Computed values

We ran B3LYP-D4/C-PCM on the second transition state in the aqueous cleavage of the Ge-O bond of Ge(OH)3-OSiH3 (a cluster model of SiGe's oxide) by F⁻ (3 further explicit waters, etchant at 1 mol/L, associative path; at this point: Ge-O breaks) and found that its Ge-O distance (bond to the leaving group) is 2.774 Å and its magnitude of the imaginary frequency is 89 cm-1.

We ran HSE06 on r2SCAN geometries on the metal atom (of those within 4 Å) whose 1s level changes most at an O vacancy (charge +2) in amorphous In-Ga-Zn oxide (In:Ga:Zn = 1:2:1) (remark: such values missed their lab check; a learned potential made the glass; some sites include a lasting rearrangement of the glass) and found that its size of the quadrupole coupling C_Q of ⁶⁷Zn (mean over 5 sites where that is Zn) is 40.5 MHz, its size of the quadrupole coupling C_Q of ⁶⁷Zn (lowest of 5 sites where that is Zn) is 27.8 MHz, its size of the quadrupole coupling C_Q of ⁶⁷Zn (highest of 5 sites where that is Zn) is 56.6 MHz, its scatter (1σ) of the size of the quadrupole coupling C_Q of ⁶⁷Zn (over 5 sites where that is Zn) is 11.6 MHz, its size of the quadrupole coupling C_Q of ⁷¹Ga (mean over 7 sites where that is Ga) is 29.7 MHz and its size of the quadrupole coupling C_Q of ⁷¹Ga (lowest of 7 sites where that is Ga) is 10.1 MHz.

We ran RPBE//r2SCAN+rVV10 on a neutral In atom on Si's site in clean (111) surface of silicon in its 2×2 adatom reconstruction (1.54 nm² cell) (remark: r2SCAN+rVV10 missed its lab check; the reference has a trapped carrier, so it depends on that one's depth) and found that its segregation energy from the sixth atomic layer to an adatom's place (negative if favourable) is -2.06 eV, its segregation energy from the sixth atomic layer to the top atomic layer (a site that bears an adatom) (negative if favourable) is -1.22 eV, its segregation energy from the sixth atomic layer to the top atomic layer (a threefold site) (negative if favourable) is -0.89 eV, its segregation energy from the sixth atomic layer to the second atomic layer (negative if favourable) is -0.67 eV and its segregation energy from the sixth atomic layer to the third atomic layer (negative if favourable) is -0.49 eV.

We ran r2SCAN on the Rh/Rh via interface, fcc (111) on both sides, with 12.4 B atoms/nm² at the interface (listed from the bottom up, close-packed rows parallel, the two leads twinned) (remark: this method missed its lab check; an idealized interface; it has moments that may be an artifact) and found that its work of separation (at the weakest cut) is 4.04 J/m².

When hydroxylated wurtzite ZnO(0001) (5.6 bridging OH/nm²) following adsorption of 0.9 HF/nm² (1.08 nm² cell) is calculated with r2SCAN+rVV10 (remark: a rebuilt layer, which a real surface needn't reach; from a provisional projection; the polar slab has an unscreened field), the mean ICOHP of the intact back bonds to Zn before the modification (surface O bonded to 1 H of the added atoms) is -1.60 eV and the mean ICOHP of the intact back bonds to Zn after the modification (surface O bonded to 1 H of the added atoms) is -1.77 eV.

When the gas-phase dissociative electron attachment e⁻ + SnH2(NMe2)2 → SnH2(NMe2) + NMe2⁻ is calculated with r2SCAN-D4//ωB97X-D3(BJ) (remark: not checked against measurements), the thermochemical threshold energy at 0 K is 1.69 eV.

We ran RPBE-D3//r2SCAN+rVV10 on HCl adsorbed on bare monoclinic WO3(001) (coverage 0.92 per nm², intact) (remark: not checked against measurements) and found that its adsorption energy (negative if bound) is -0.38 eV.

We ran r2SCAN+rVV10 on the band of the free N-H stretch of weakly hydrogen-bonded NH2 bonded to Hf and Si (one mode per cell) at the reacting site after the step N-H* + Hf(NEtMe)4 → N-Hf(NEtMe)3* + HNEtMe on α-cristobalite SiO2(101) with 4.9 NH2 per nm² (1.6 nm² cell) (remark: one of several forms of this termination; the product may have lower forms) and found that its mean length of the stretching bonds is 1.020 Å and its Cartesian force constant between the bond's two atoms (along the bond) is 38.6 eV/Å².

We ran ωB97M-V//ωB97X-D3(BJ) on gaseous BiCl2⁻ (anion of: bismuth dichloride) and found that its ground-state spin multiplicity is 3.

When an In atom (bonded to 6 O; 2.23 Å from the defect) at an O vacancy (charge 0; the missing O was bonded to 1 In and 2 Ga; nearest metals Ga at 1.3 Å, Ga at 1.6 Å, In at 2.2 Å, In at 3.4 Å and Ga at 3.4 Å) in amorphous mixed oxide of indium, gallium and zinc in the atomic proportions 1:4:1 is calculated with r2SCAN (remark: not checked against measurements; a learned potential made the glass; with the core hole its sign may differ), the initial-state In 1s binding-energy shift (relative to its element's mean in the defect-free film) is 0.02 eV and the initial-state In 1s binding-energy shift (relative to the same atom without the defect) is 0.34 eV.

When an O atom (bonded to 3 In and 1 Zn; 3.85 Å from the defect) at an O vacancy holding one H (charge -1; as H on metal; the missing O was bonded to 2 In and 1 Ga; nearest metals Ga at 1.5 Å, In at 1.7 Å, In at 2.3 Å, Ga at 3.8 Å and In at 3.9 Å) in amorphous mixed oxide of indium, gallium and zinc in the atomic proportions 2:1:1 is calculated with r2SCAN (remark: not checked against measurements; a learned potential made the glass; metals trap two of the electrons, and in HSE06 such forms are almost never as stable as charge +1; without the cell's charged background, about 0.2 eV higher per unit of positive charge; with the core hole its sign may differ), the initial-state O 1s binding-energy shift (relative to its element's mean in the defect-free film) is 0.26 eV and the initial-state O 1s binding-energy shift (relative to the same atom without the defect) is -0.02 eV.

When CH3NH2 adsorbed on the TiSi2 (131) facet terminated by silicon and titanium (C54 structure, a axis shortest, c axis longest) is calculated with RPBE//rev-vdW-DF2 (remark: the same calculation in rev-vdW-DF2 missed its lab check on binding energies), the harmonic free energy of adsorption at 10 Pa (200 °C) is 0.17 eV, the harmonic free energy of adsorption at 10 Pa (300 °C) is 0.41 eV and the harmonic free energy of adsorption at 10 Pa (400 °C) is 0.64 eV.

We ran r2SCAN on substitutional Mg on the Si site at the 30° Shockley partial dislocation in Si in Fd-3m, No. 227 (Burgers vector 1/6⟨112⟩, line along ⟨110⟩, glide plane (111), core structure: glide set, with its core atoms paired along the line, one defect per 15.4 Å of line) and found that its distance from Mg to its nearest atom (in the bulk, charge -1) is 2.51 Å, its Löwdin charge of Mg (in the bulk, charge -1) is 1.37 e and its Hirshfeld moment of Mg (in the bulk, charge -1) is 0.10 μB.

When CH3CCHCCH3(ads) on RuAl(100) with Al termination is calculated with RPBE//rev-vdW-DF2 (remark: the same calculation in rev-vdW-DF2 missed its lab check), the formation energy (against CH4(g) and H2(g)) is 5.89 eV.

We ran r2SCAN+rVV10 on HfO2, polar orthorhombic phase (Pca21) ((111) film at -1% biaxial strain, uniform polarization reversal with the polar and spacer layers swapping roles) (remark: not checked against measurements) and found that its spontaneous polarization (half the charge switched along c) is 56.0 μC/cm² and its spontaneous polarization (normal to the film) is 33.0 μC/cm².

We ran r2SCAN-D4//ωB97X-D3(BJ) on the Te(NH2)⁺ + Br + 2e⁻ channel in electron ionization of gaseous TeBr(NH2) (remark: not checked against measurements; a ground state's spin is unsure) and found that its thermochemical threshold energy at 0 K is 10.41 eV.

When an H atom (of a hydroxyl; nearest O at 0.994 and 1.74 Å; its O has Ga at 1.91 Å (which has 5 O), In at 2.23 Å (6 O), Zn at 2.24 Å (6 O)) at interstitial H (charge +1; as a hydroxyl; nearest metals Ga at 2.3 Å, Zn at 2.5 Å, In at 2.6 Å, In at 2.9 Å and Ga at 2.9 Å) in amorphous mixed oxide of indium, gallium and zinc in the atomic proportions 1:3:6 is calculated with r2SCAN (remark: such values missed their lab check, which had only other elements; a learned potential made the glass), the quadrupole coupling C_Q of ²H is 0.206 MHz and the field-gradient asymmetry η is 0.06.

When GaMe3 adsorbed on bare Pt(111) (coverage 0.94 per nm², reacted: split into GaCH3 (on Pt) and 2 × CH3 (on Pt), 2 Ga-C bonds opened) is calculated with r2SCAN+rVV10, the net Bader charge on the adsorbate's original atoms is 0.68 e and the work function change on adsorption is -0.99 eV.

We ran HSE06 (relaxed in HSE06) on one added water molecule (whole or as two hydroxyls) in amorphous Ga-Zn oxide (Ga:Zn = 2:1) (at a site beside a void where it rests at charge 0 as two hydroxyls, with O bonded to Ga at 1.87 Å, Zn at 2.12 Å, and O bonded to Ga at 1.92 Å, Zn at 2.05 Å, Zn at 2.16 Å, Fermi level at the conduction band minimum, against water vapour) (remark: a learned potential made the glass; not checked against measurements, and a related check on crystals missed; without dispersion; one site in one model; includes a lasting rearrangement of the glass) and found that its formation energy (charge 0) is -0.82 eV.

When the MnP-type RhSi(011) slab in which one Rh atom 0.8 Å below the Si-terminated surface is replaced by Pt (axes b < a < c) is calculated with RPBE on rescaled rev-vdW-DF2 geometries (remark: the same calculation in rev-vdW-DF2 missed its lab check on pure metals), the substitution energy (Pt taken from solid Pt, Rh returned to solid Rh) is -0.10 eV and the segregation energy (from the like site 3.3 Å deep, negative if this site is favored) is -0.22 eV.

We ran r2SCAN on an In atom (bonded to 5 O; 2.59 Å from the defect) at interstitial H (charge +1; as a hydroxyl; nearest metals In at 2.6 Å, In at 2.6 Å, In at 2.7 Å, In at 3.2 Å and In at 3.5 Å) in amorphous mixed oxide of indium, gallium and zinc in the atomic proportions 4:1:1 (remark: not checked against measurements; a learned potential made the glass; the structure isn't a minimum in HSE06; without the cell's charged background, about 0.2 eV higher per unit of positive charge; with the core hole its sign may differ) and found that its initial-state In 1s binding-energy shift (relative to its element's mean in the defect-free film) is 0.14 eV and its initial-state In 1s binding-energy shift (relative to the same atom without the defect) is 0.08 eV.

We ran r2SCAN+rVV10//rev-vdW-DF2 on SiHBr* → SiBr* + H* on the Si-terminated TaSi2(10-12) surface (remark: not checked against measurements; the surface itself rearranges) and found that its reaction energy (each species adsorbed separately) is -0.30 eV.

When AlN (wurtzite), Ga content 16.7% of cation sites (stress-free, one quasi-random Al40Ga8N48 cell) is calculated with r2SCAN+rVV10, the lattice constant a is 3.115 Å and the lattice constant c is 5.012 Å.

We ran r2SCAN on CoSi2 in Fm-3m (fluorite-type structure, in compression along [110], other stresses relaxed) (remark: past the first instability in r2SCAN) and found that its stiffness of the softest long-wavelength acoustic wave (at 6% compressive strain) is 27.3 GPa, its stiffness of the softest long-wavelength acoustic wave (at 10% compressive strain) is 32.4 GPa, its stiffness of the softest long-wavelength acoustic wave (at 13% compressive strain) is 32.3 GPa and its stiffness of the softest long-wavelength acoustic wave (at 20% compressive strain) is 23.8 GPa.